Calculated properties

Cs2MoOBr5 (I4mm) by r2SCAN => total magnetic moment per atom 0.11 μ_B/atom